{"compound": "C_O point defect close to the interface of amorphous HfO₂ on amorphous In₂O₃", "system": "a-In₂O₃ side of interface 1, d = 6.4 Å", "method": "HSE", "remark": "one site in one model; a metastable level; the glass itself may hold the carrier; includes a wider rearrangement of the stack; an unsure charge correction; this method missed its lab check", "transition level above valence band of amorphous In2O3 (+5/+4) [eV]": 1.26}